{"formula": "AlGa2N3", "sg": "Cc", "case": "-0.5% uniaxial deformation along [100]", "xc": "GGA-PBEsol", "hole mass (harmonic mean over directions) [m_e]": 0.557, "energy relative to the unstrained cell [meV/atom]": 0.267, "uniaxial stress, positive in tension [GPa]": -1.444}
{"formula": "Li2TaNbO6", "sg": "Pmm2", "xc": "BLYP", "remark": "doubtful", "hole mass (harmonic mean over directions) [m_e]": 1.633}
{"formula": "ScBi2FeO6", "sg": "R3", "xc": "SCAN", "hole mass (harmonic mean over directions) [m_e]": 1.714, "largest spin moment on one atom [μB]": 4.100}
{"formula": "NaAuC2N2", "sg": "R-3", "xc": "GGA-PBEsol", "remark": "doubtful", "hole mass (harmonic mean over directions) [m_e]": 0.325}